Task: estimate the PBEsol result for the (110) surface plane of monoclinic La₄Pd₂Sn₅ (space group C2/m, #12) (4.3 Å film).
Answer: work function 3.6 eV

Task: estimate the rVV10 result for a sheet of monoclinic MoVSeTe₃ (space group C2/m, #12) (2 layers).
Answer: work function 5.0 eV

Task: estimate the LDA result for a sheet of trigonal HgBr₂ (space group P3̄m1, #164) (3 layers).
Answer: calculated lowest direct band-gap energy E_dir 1.659 eV
As measured, bulk HgBr2 (Cmc21) has a band gap of 3.6 eV.

Q: What does HSE06 give for Mn substituting for Cu (site 1 of 2) in FrRbCu2Te2 (space group Cm) (1 in 12)?
A: The lattice constant a is 14.61 Å, the unit cell dimension b is 4.464 Å, the c lattice constant is 6.836 Å, the average distance from the dopant site to its 5 nearest neighbors is 2.715 Å and the relative change in mean atomic volume is 1.316 %.

Task: estimate the HSE06 result for the (110) surface plane of tetragonal YScIn₂N₄ (space group P4mm, #99) (9.4 Å film).
Answer: surface energy γ 0.9 J m⁻²

Task: estimate the r2SCAN result for the (10-11) surface of YScO3 (space group R-3) (18.2 Å film).
Answer: E_vac − E_VBM 4.8 eV

Q: What does HSE06 give for tetragonal FeNiZn₂ (space group P4/mmm, #123)?
A: The density of states N(E) averaged over approximately EF ± 0.2 eV is 0.339 states/eV per atom, the spin polarization P close to the Fermi level is -29.60 % and the largest atomic spin magnetic moment is 3.099 Bohr magnetons.

Task: estimate the PBEsol result for the (001) surface plane of monoclinic Zr₄N₅ (space group C2/m, #12) (20.4 Å film).
Answer: density of states N(E) averaged over approximately EF ± 0.2 eV 0.199 states/eV per atom